Computed values

Calculations on AlRuVTa in F-43m with r2SCAN yield a wavelength (dip in reflectance) of 520 nm and a reflectance (dip in reflectance) of 52 %. Calculations on Sc2ZrAl6 in P6/mmm with r2SCAN yield a wavelength (dip in reflectance) of 570 nm and a reflectance (dip in reflectance) of 47 %. With r2SCAN, we obtain for Ga3Rh2 in P-3m1 a wavelength (dip in reflectance) of 690 nm and a reflectance (dip in reflectance) of 46 %. With r2SCAN, we obtain for V2RhAl2 in I4/mmm a wavelength (dip in reflectance) of 390 nm and a reflectance (dip in reflectance) of 44 %. With r2SCAN, we obtain for Ni2DyGe2 in I4/mmm a wavelength (dip in reflectance) of 580 nm and a reflectance (dip in reflectance) of 36 %. Calculations on Sn4Cu3O12 in Im-3 with r2SCAN yield a wavelength (dip in reflectance) of 410 nm and a reflectance (dip in reflectance) of 16 %. Calculations on SnGaPd2Ba in P4/nmm with r2SCAN yield a wavelength (dip in reflectance) of 670 nm and a reflectance (dip in reflectance) of 67 %. With r2SCAN, we obtain for AlAgScY in F-43m a wavelength (dip in reflectance) of 420 nm and a reflectance (dip in reflectance) of 39 %. With r²SCAN+rVV10, we obtain for La8As3NSe4 in R-3m a wavelength (dip in reflectance) of 740 nm and a reflectance (dip in reflectance) of 6 %. With r2SCAN, we obtain for InSc4GeC2 in P-6m2 a wavelength (dip in reflectance) of 410 nm and a reflectance (dip in reflectance) of 36 %. Calculations on Au6Sr2Si3 in P-62m with r2SCAN yield a wavelength (dip in reflectance) of 390 nm and a reflectance (dip in reflectance) of 36 %. With r2SCAN, we obtain for ScAg2In in Fm-3m a wavelength (dip in reflectance) of 520 nm and a reflectance (dip in reflectance) of 38 %. Calculations on AlCrMn2 in P4/mmm with r2SCAN yield a wavelength (dip in reflectance) of 610 nm and a reflectance (dip in reflectance) of 46 %. With r2SCAN, we obtain for Sn2PtPdBa in I-4m2 a wavelength (dip in reflectance) of 540 nm and a reflectance (dip in reflectance) of 35 %. With r²SCAN+rVV10, we obtain for CsLiTe2 in I-42d a wavelength (dip in reflectance) of 650 nm and a reflectance (dip in reflectance) of 7 %. With r2SCAN, we obtain for IrSrN in P42/mmc a wavelength (dip in reflectance) of 540 nm and a reflectance (dip in reflectance) of 34 %. With r2SCAN, we obtain for SnCuPd2 in Fm-3m a wavelength (dip in reflectance) of 420 nm and a reflectance (dip in reflectance) of 26 %. With r2SCAN, we obtain for RhTi2Ge2 in P4/mbm a wavelength (dip in reflectance) of 530 nm and a reflectance (dip in reflectance) of 48 %. With r2SCAN, we obtain for Sc6RhIr5 in Cmmm a wavelength (dip in reflectance) of 410 nm and a reflectance (dip in reflectance) of 28 %. Calculations on Ti2PtAs2 in P63/mmc with r2SCAN yield a wavelength (dip in reflectance) of 400 nm and a reflectance (dip in reflectance) of 38 %. With r2SCAN, we obtain for NiMgP in P4/nmm a wavelength (dip in reflectance) of 670 nm and a reflectance (dip in reflectance) of 21 %. Calculations on TiV2Rh in F-43m with r2SCAN yield a wavelength (dip in reflectance) of 650 nm and a reflectance (dip in reflectance) of 56 %. Calculations on NbMnRuGe in F-43m with r2SCAN yield a wavelength (dip in reflectance) of 440 nm and a reflectance (dip in reflectance) of 54 %. With r2SCAN, we obtain for AlZnNi2 in P4/mmm a wavelength (dip in reflectance) of 400 nm and a reflectance (dip in reflectance) of 29 %.